DFT results

In the lab, Ru (P63/mmc) shows a bulk modulus of 320.8 GPa (298 K, isothermal). With DFT-PBE, we obtain for fcc Ru a compression modulus of 306 GPa.